First-principles data

Q: What does HSE06 on r2SCAN geometries give for H interstitial at the As core of the vacancy-type Frank partial in cubic GaAs (F-43m) (b = 1/3⟨111⟩, line direction ⟨110⟩, stacking fault on (111), lowest-energy core structure found, one defect per 16.0 Å of dislocation line) (remark: the same calculation in r2SCAN missed its lab check in Si; the clean core has a lower form, which was corrected for; includes the potential of a charged line, which depends on the cell)?
A: The defect–dislocation binding energy at E_F = E_V + 0.26 eV, positive for attraction is 1.46 eV and the defect–dislocation binding energy at E_F = E_V + 1.22 eV, positive for attraction is 1.65 eV.